{"compound": "Ga-site Si near the a-SiO2/a-InGaZnO4 interface", "system": "site in the amorphous InGaZnO4 film, 0.7 Å off interface 2, CN = 4 (O)", "method": "HSE", "remark": "one site in one model; shallow levels aren't counted", "most stable charge state over the full EF range of the a-InGaZnO4 bandgap [e]": 1}